Relaxed structures from a DFT study of Al(C2H5)3Cl adsorbed on Al/Cu-terminated θ-CuAl2(101)

They can include metastable forms and reference structures, such as a clean host or a free molecule. Learned potentials proposed many of the starting structures, and made any amorphous part.

A slab (Al49C6ClCu24H15), relaxed in rev-vdW-DF2 with the first 30 atoms held:
95
Lattice="12.0884 0 0 -3.0221 11.6434 0 0 0 27.5" pbc="T T F"
Al 3.979 2.763 6
Al 10.023 2.763 6
Al 0.957 6.644 6
Al 7.001 6.644 6
Al -2.065 10.525 6
Al 3.979 10.525 6
Cu 0 1.254 6.348
Cu 6.044 1.254 6.348
Cu 3.022 5.135 6.348
Cu 9.066 5.135 6.348
Cu 0 9.016 6.348
Cu 6.044 9.016 6.348
Al 0.957 3.626 6.696
Al 7.001 3.626 6.696
Al 3.979 7.507 6.696
Al 10.023 7.507 6.696
Al 0.957 11.388 6.696
Al 7.001 11.388 6.696
Al 2.065 1.235 7.896
Al 8.11 1.235 7.896
Al -0.957 5.116 7.896
Al 5.088 5.116 7.896
Al 2.065 8.997 7.896
Al 8.11 8.997 7.896
Cu 3.022 3.607 8.244
Cu 9.066 3.607 8.244
Cu 0 7.488 8.244
Cu 6.044 7.488 8.244
Cu 3.022 11.369 8.244
Cu 9.066 11.369 8.244
Al 5.061 2.071 8.593
Al 11.106 2.077 8.583
Al 2.022 5.956 8.597
Al 8.095 5.953 8.614
Al 5.062 9.84 8.588
Al -0.963 9.861 8.588
Al 0.976 3.55 9.725
Al 6.999 3.56 9.75
Al 10.017 7.497 9.693
Al 7.002 11.332 9.737
Al 3.98 7.442 9.752
Al 0.977 11.332 9.765
Cu 6.022 5.926 10.145
Cu 3.005 9.799 10.144
Cu 9.047 9.823 10.127
Cu 3.011 2.036 10.155
Cu 9.044 2.051 10.162
Cu -0.043 5.94 10.208
Al 0.992 0.478 10.496
Al 6.986 0.501 10.514
Al 3.999 4.358 10.504
Al 10.022 4.378 10.522
Al 0.951 8.261 10.519
Al 6.984 8.282 10.49
Al 11.104 1.945 11.609
Al 2.054 5.875 11.6
Al 5.051 1.997 11.675
Al 8.048 5.908 11.664
Al -1.025 9.738 11.684
Al 5.027 9.76 11.667
Cu 3.055 0.402 12.041
Cu 9.061 0.419 12.01
Cu 0.058 4.231 11.972
Cu 6.068 4.306 12.021
Cu 3.047 8.182 12.033
Cu 9.035 8.229 11.982
Al -1.386 6.523 12.277
Al 7.703 10.314 12.331
Al 1.681 2.466 12.367
Al 7.744 2.559 12.368
Al 4.701 6.404 12.351
Al 1.666 10.263 12.351
H 9.368 3.66 13.742
Cl -0.7 5.973 14.371
H 7.682 6.347 14.356
H 9.811 1.262 14.632
C 9.176 3.375 14.806
H 8.091 3.163 14.905
H 11.101 2.388 15.1
H 9.172 8.288 15.094
C 10.026 2.176 15.22
C 8.02 6.449 15.409
H 7.479 8.589 15.524
C 8.336 7.918 15.712
Al 9.458 5.127 15.766
H 7.141 6.125 16.003
H 9.86 1.922 16.278
H 8.631 8.058 16.765
H 0.404 4.875 16.924
H -0.404 3.376 17.4
C 10.394 5.151 17.511
C -0.331 4.451 17.625
H -1.593 6.21 17.813
H 9.693 4.715 18.249
H 0.101 4.539 18.635

A slab (Al49C6ClCu24H15), relaxed in rev-vdW-DF2 with the first 30 atoms held:
95
Lattice="12.0884 0 0 -3.0221 11.6434 0 0 0 27.5" pbc="T T F"
Al 3.979 2.763 6
Al 10.023 2.763 6
Al 0.957 6.644 6
Al 7.001 6.644 6
Al -2.065 10.525 6
Al 3.979 10.525 6
Cu 0 1.254 6.348
Cu 6.044 1.254 6.348
Cu 3.022 5.135 6.348
Cu 9.066 5.135 6.348
Cu 0 9.016 6.348
Cu 6.044 9.016 6.348
Al 0.957 3.626 6.696
Al 7.001 3.626 6.696
Al 3.979 7.507 6.696
Al 10.023 7.507 6.696
Al 0.957 11.388 6.696
Al 7.001 11.388 6.696
Al 2.065 1.235 7.896
Al 8.11 1.235 7.896
Al -0.957 5.116 7.896
Al 5.088 5.116 7.896
Al 2.065 8.997 7.896
Al 8.11 8.997 7.896
Cu 3.022 3.607 8.244
Cu 9.066 3.607 8.244
Cu 0 7.488 8.244
Cu 6.044 7.488 8.244
Cu 3.022 11.369 8.244
Cu 9.066 11.369 8.244
Al 5.087 2.081 8.63
Al 11.09 2.069 8.587
Al 2.03 5.954 8.596
Al 8.092 5.962 8.588
Al 5.054 9.833 8.576
Al -0.974 9.854 8.584
Al 0.971 3.546 9.727
Al 7.017 3.603 9.749
Al 3.968 7.457 9.746
Al 10.023 7.476 9.717
Al 7.021 11.303 9.701
Al 0.967 11.324 9.765
Cu 6.001 5.949 10.119
Cu 3 9.805 10.146
Cu 9.057 9.801 10.14
Cu 3.01 2.035 10.151
Cu 9.026 2.05 10.195
Cu -0.045 5.931 10.181
Al 0.993 0.464 10.498
Al 6.992 0.487 10.537
Al 3.94 4.399 10.477
Al 10.017 4.357 10.511
Al 0.944 8.271 10.505
Al 7.01 8.267 10.487
Al 11.116 1.95 11.594
Al 2.006 5.89 11.643
Al 8.034 5.888 11.592
Al 5.034 9.711 11.645
Al 5.026 2.028 11.691
Al -1.019 9.739 11.685
Cu 9.117 0.34 11.929
Cu 3.047 0.417 12.043
Cu 0.037 4.26 11.972
Cu 5.989 4.34 11.956
Cu 3.019 8.189 12.035
Cu 9.081 8.177 12.013
Al 1.665 2.488 12.345
Al 7.717 2.619 12.322
Al -1.434 6.375 12.34
Al 4.66 6.413 12.331
Al 7.727 10.246 12.344
Al 1.651 10.269 12.348
H 9.27 3.336 14.132
C 8.308 2.79 14.281
H 7.189 6.01 14.335
H 9.226 0.84 14.587
H 7.502 3.438 14.68
Cl -1.217 5.512 14.81
H 7.529 0.926 15.085
C 8.476 1.488 15.068
H 8.621 7.913 15.22
C 7.473 6.052 15.403
H 6.912 8.168 15.615
Al 8.953 4.811 15.756
C 7.776 7.508 15.8
H 6.583 5.683 15.947
H 8.791 1.641 16.11
H 8.033 7.601 16.867
H 10.035 3.085 17.326
C 9.353 3.94 17.467
H 7.498 2.78 17.721
H 9.939 4.676 18.049
C 8.103 3.524 18.262
H 7.446 4.385 18.46
H 8.361 3.082 19.237

A slab (Al49C6ClCu24H15), relaxed in rev-vdW-DF2 with the first 30 atoms held:
95
Lattice="12.0884 0 0 -3.0221 11.6434 0 0 0 27.5" pbc="T T F"
Al 3.979 2.763 6
Al 10.023 2.763 6
Al 0.957 6.644 6
Al 7.001 6.644 6
Al -2.065 10.525 6
Al 3.979 10.525 6
Cu 0 1.254 6.348
Cu 6.044 1.254 6.348
Cu 3.022 5.135 6.348
Cu 9.066 5.135 6.348
Cu 0 9.016 6.348
Cu 6.044 9.016 6.348
Al 0.957 3.626 6.696
Al 7.001 3.626 6.696
Al 3.979 7.507 6.696
Al 10.023 7.507 6.696
Al 0.957 11.388 6.696
Al 7.001 11.388 6.696
Al 2.065 1.235 7.896
Al 8.11 1.235 7.896
Al -0.957 5.116 7.896
Al 5.088 5.116 7.896
Al 2.065 8.997 7.896
Al 8.11 8.997 7.896
Cu 3.022 3.607 8.244
Cu 9.066 3.607 8.244
Cu 0 7.488 8.244
Cu 6.044 7.488 8.244
Cu 3.022 11.369 8.244
Cu 9.066 11.369 8.244
Al 5.069 2.071 8.609
Al 11.085 2.072 8.592
Al 2.044 5.961 8.595
Al 8.1 5.978 8.588
Al -0.979 9.845 8.588
Al 5.071 9.843 8.587
Al 0.962 3.554 9.739
Al 6.984 3.616 9.689
Al 3.984 7.451 9.75
Al 10.033 7.463 9.741
Al 7.02 11.315 9.747
Al 0.962 11.321 9.762
Cu 3.005 2.041 10.148
Cu 6.022 5.938 10.134
Cu 3.004 9.805 10.146
Cu 9.017 2.055 10.207
Cu -0.022 5.92 10.151
Cu 9.053 9.797 10.153
Al 0.991 0.465 10.504
Al 7.005 0.491 10.517
Al 3.965 4.398 10.495
Al 10.007 4.378 10.514
Al 7.028 8.246 10.49
Al 0.95 8.264 10.507
Al 11.134 1.991 11.56
Al 5.05 9.713 11.63
Al 5.027 2.018 11.674
Al 2.013 5.887 11.665
Al 8.031 5.852 11.682
Al -1.013 9.743 11.677
Cu 3.047 0.422 12.04
Cu 9.141 0.353 12.004
Cu 0.037 4.298 12.012
Cu 6.002 4.347 12.008
Cu 3.027 8.192 12.032
Cu 9.088 8.158 12.034
Al 1.679 2.517 12.349
Al 7.675 2.655 12.262
Al -1.373 6.394 12.331
Al 4.686 6.436 12.35
Al 7.72 10.202 12.382
Al 1.656 10.277 12.352
Cl 8.251 1.666 14.232
H 10.957 4.054 14.203
H 9.468 5.034 14.283
H 11.321 0.943 14.787
C 10.249 4.546 14.904
H 6.466 4.151 15.177
H -0.605 6.374 15.204
H 0.275 2.179 15.509
C 11.714 1.32 15.749
C -1.112 5.576 15.781
H 7.347 5.553 15.801
Al 9.371 3.13 16.019
C 6.813 4.637 16.106
H 0.277 0.528 16.157
H -0.333 5.098 16.397
H 10.28 6.083 16.468
C 10.58 1.717 16.706
H 5.91 4.958 16.652
C 7.711 3.705 16.935
H 9.984 0.826 16.974
H 7.139 2.816 17.256
H 11.01 2.069 17.663
H 8.003 4.212 17.874

A slab (Al49C6ClCu24H15), relaxed in rev-vdW-DF2 with the first 30 atoms held:
95
Lattice="12.0884 0 0 -3.0221 11.6434 0 0 0 27.5" pbc="T T F"
Al 3.979 2.763 6
Al 10.023 2.763 6
Al 0.957 6.644 6
Al 7.001 6.644 6
Al -2.065 10.525 6
Al 3.979 10.525 6
Cu 0 1.254 6.348
Cu 6.044 1.254 6.348
Cu 3.022 5.135 6.348
Cu 9.066 5.135 6.348
Cu 0 9.016 6.348
Cu 6.044 9.016 6.348
Al 0.957 3.626 6.696
Al 7.001 3.626 6.696
Al 3.979 7.507 6.696
Al 10.023 7.507 6.696
Al 0.957 11.388 6.696
Al 7.001 11.388 6.696
Al 2.065 1.235 7.896
Al 8.11 1.235 7.896
Al -0.957 5.116 7.896
Al 5.088 5.116 7.896
Al 2.065 8.997 7.896
Al 8.11 8.997 7.896
Cu 3.022 3.607 8.244
Cu 9.066 3.607 8.244
Cu 0 7.488 8.244
Cu 6.044 7.488 8.244
Cu 3.022 11.369 8.244
Cu 9.066 11.369 8.244
Al 5.081 2.099 8.588
Al 11.107 2.079 8.588
Al 2.04 5.958 8.583
Al 8.084 5.953 8.594
Al -0.971 9.834 8.614
Al 5.046 9.838 8.597
Al 0.958 3.571 9.739
Al 3.999 7.431 9.723
Al 0.95 11.378 9.693
Al 7.021 3.57 9.765
Al 10.023 7.442 9.752
Al 7.003 11.324 9.752
Cu 9.05 2.038 10.144
Cu 3.003 2.062 10.127
Cu 9.045 9.808 10.144
Cu -0.021 5.933 10.163
Cu 6.035 5.917 10.154
Cu 2.981 9.822 10.206
Al 0.94 0.521 10.491
Al 6.997 0.499 10.519
Al 4.014 4.36 10.497
Al 10.009 4.383 10.515
Al 7.024 8.239 10.504
Al 0.958 8.261 10.522
Al 2.037 5.827 11.613
Al 5.078 9.756 11.599
Al 5.02 1.976 11.683
Al 11.072 1.999 11.668
Al 8.076 5.88 11.676
Al -1.015 9.791 11.662
Cu 9.093 0.42 12.033
Cu 2.992 0.467 11.981
Cu -0.004 4.302 12.012
Cu 6.079 4.285 12.04
Cu 3.081 8.113 11.967
Cu 9.093 8.189 12.023
Al 1.66 2.554 12.332
Al 1.645 10.411 12.276
Al 7.712 2.502 12.351
Al 4.705 6.35 12.364
Al -1.319 6.441 12.374
Al 7.725 10.286 12.352
H 0.261 7.597 13.714
Cl 2.333 9.882 14.377
H -1.391 10.399 14.375
H 0.862 5.247 14.642
C 0.097 7.322 14.784
H -0.973 7.059 14.909
H 3.22 0.607 15.125
H 2.08 6.462 15.088
C 1.02 6.183 15.213
C -1.025 10.454 15.421
H 1.557 0.968 15.623
Al 0.374 9.081 15.733
C 2.389 0.255 15.76
H -1.9 10.152 16.031
H 0.874 5.938 16.277
H 2.726 0.347 16.805
H 2.183 8.351 17.419
C 1.282 8.987 17.488
H 1.648 9.989 17.775
H -0.019 7.43 18.345
C 0.343 8.444 18.582
H -0.549 9.08 18.706
H 0.832 8.384 19.568

A slab (Al49C6ClCu24H15), relaxed in rev-vdW-DF2 with the first 30 atoms held:
95
Lattice="12.0884 0 0 -3.0221 11.6434 0 0 0 27.5" pbc="T T F"
Al 3.979 2.763 6
Al 10.023 2.763 6
Al 0.957 6.644 6
Al 7.001 6.644 6
Al -2.065 10.525 6
Al 3.979 10.525 6
Cu 0 1.254 6.348
Cu 6.044 1.254 6.348
Cu 3.022 5.135 6.348
Cu 9.066 5.135 6.348
Cu 0 9.016 6.348
Cu 6.044 9.016 6.348
Al 0.957 3.626 6.696
Al 7.001 3.626 6.696
Al 3.979 7.507 6.696
Al 10.023 7.507 6.696
Al 0.957 11.388 6.696
Al 7.001 11.388 6.696
Al 2.065 1.235 7.896
Al 8.11 1.235 7.896
Al -0.957 5.116 7.896
Al 5.088 5.116 7.896
Al 2.065 8.997 7.896
Al 8.11 8.997 7.896
Cu 3.022 3.607 8.244
Cu 9.066 3.607 8.244
Cu 0 7.488 8.244
Cu 6.044 7.488 8.244
Cu 3.022 11.369 8.244
Cu 9.066 11.369 8.244
Al 5.07 2.083 8.59
Al 11.124 2.101 8.588
Al 2.042 5.96 8.59
Al 8.095 5.962 8.587
Al -1.007 9.833 8.598
Al 5.072 9.836 8.605
Al 0.961 11.32 9.737
Al 6.989 11.377 9.693
Al 0.973 3.575 9.755
Al 7.009 3.568 9.751
Al 3.983 7.439 9.761
Al 10.039 7.437 9.756
Cu 3.007 2.043 10.142
Cu 9.047 2.054 10.137
Cu 6.025 5.921 10.147
Cu 3.001 9.8 10.142
Cu -0.013 5.916 10.152
Cu 9.015 9.818 10.218
Al 0.951 0.497 10.515
Al 6.993 0.512 10.49
Al 3.972 4.382 10.509
Al 10.058 4.358 10.487
Al 0.975 8.236 10.515
Al 7.004 8.247 10.504
Al 8.079 5.823 11.618
Al -0.964 9.765 11.584
Al 5.038 2.004 11.657
Al 11.063 1.969 11.671
Al 2.009 5.867 11.674
Al 5.015 9.772 11.664
Cu 3.067 0.425 12.005
Cu 9.033 0.456 12.006
Cu 0.031 4.271 12.037
Cu 6.052 4.31 12.032
Cu 9.133 8.113 12.022
Cu 3.039 8.185 12.038
Al 7.638 10.365 12.277
Al 1.654 2.489 12.354
Al 7.705 2.543 12.35
Al -1.345 6.316 12.376
Al 4.675 6.397 12.352
Al 1.683 10.29 12.353
H 0.51 0.477 13.937
Cl 8.077 9.219 14.215
H -0.695 9.527 14.235
H 11.233 2.437 14.825
C 0.422 0.642 15.036
H 10.336 0.93 15.101
H 1.339 1.204 15.307
C -0.773 9.477 15.343
C 11.263 1.468 15.361
H -1.542 7.424 15.441
H 0.232 7.509 15.438
H 0.109 10.043 15.7
C -0.681 8.016 15.799
Al -2.433 10.458 15.833
H 11.209 1.7 16.436
H 6.599 9.963 16.787
H -0.681 7.936 16.897
C 8.684 9.934 17.479
H 8.77 8.836 17.574
C 7.211 10.352 17.617
H 7.095 11.446 17.613
H 9.262 10.335 18.335
H 6.757 9.983 18.551

A slab (Al49C6ClCu24H15), relaxed in rev-vdW-DF2 with the first 30 atoms held:
95
Lattice="12.0884 0 0 -3.0221 11.6434 0 0 0 27.5" pbc="T T F"
Al 3.979 2.763 6
Al 10.023 2.763 6
Al 0.957 6.644 6
Al 7.001 6.644 6
Al -2.065 10.525 6
Al 3.979 10.525 6
Cu 0 1.254 6.348
Cu 6.044 1.254 6.348
Cu 3.022 5.135 6.348
Cu 9.066 5.135 6.348
Cu 0 9.016 6.348
Cu 6.044 9.016 6.348
Al 0.957 3.626 6.696
Al 7.001 3.626 6.696
Al 3.979 7.507 6.696
Al 10.023 7.507 6.696
Al 0.957 11.388 6.696
Al 7.001 11.388 6.696
Al 2.065 1.235 7.896
Al 8.11 1.235 7.896
Al -0.957 5.116 7.896
Al 5.088 5.116 7.896
Al 2.065 8.997 7.896
Al 8.11 8.997 7.896
Cu 3.022 3.607 8.244
Cu 9.066 3.607 8.244
Cu 0 7.488 8.244
Cu 6.044 7.488 8.244
Cu 3.022 11.369 8.244
Cu 9.066 11.369 8.244
Al 5.077 2.09 8.592
Al 11.108 2.076 8.589
Al 2.03 5.947 8.582
Al 8.085 5.957 8.59
Al -0.954 9.848 8.626
Al 5.049 9.839 8.592
Al 0.956 3.568 9.745
Al 3.997 7.42 9.688
Al 0.973 11.374 9.749
Al 7.018 3.569 9.761
Al 10.025 7.44 9.756
Al 7.006 11.321 9.752
Cu 9.043 2.033 10.143
Cu 2.994 2.062 10.125
Cu 6.031 5.913 10.146
Cu 9.05 9.802 10.145
Cu -0.02 5.923 10.161
Cu 2.98 9.817 10.19
Al 0.937 0.521 10.482
Al 6.987 0.492 10.523
Al 3.99 4.371 10.497
Al 10.007 4.375 10.509
Al 0.956 8.241 10.522
Al 7.03 8.233 10.502
Al 5.074 9.744 11.58
Al 5.013 1.989 11.661
Al 11.067 1.992 11.66
Al 2.011 5.826 11.676
Al 8.059 5.872 11.666
Al -1.029 9.784 11.674
Cu 3.099 8.095 11.913
Cu 9.082 0.414 12.033
Cu 2.983 0.458 11.983
Cu -0.011 4.289 12.02
Cu 6.069 4.283 12.034
Cu 9.087 8.187 12.039
Al 1.658 2.538 12.345
Al 7.708 2.506 12.341
Al 4.707 6.347 12.346
Al -1.362 6.405 12.35
Al 1.622 10.328 12.309
Al 7.713 10.278 12.347
H 2.89 9.175 14.226
C 2.143 10 14.25
H 3.629 11.585 14.479
H 1.18 9.658 14.672
H 5.104 9.216 14.841
H 4.993 0.436 14.877
Cl 0.988 6.728 14.928
C 2.691 11.249 14.948
H 4.328 6.816 15.244
C 5.221 8.717 15.819
H 6.255 8.337 15.855
C 4.188 7.596 16.015
H 2.9 11.084 16.018
Al 2.277 8.086 16.052
H 5.134 9.499 16.59
H 4.383 7.084 16.978
H 0.765 9.845 17.161
C 1.396 9.024 17.543
H 0.685 8.303 17.987
H 3.043 10.311 18.238
C 2.352 9.548 18.629
H 2.975 8.742 19.047
H 1.81 10.007 19.471
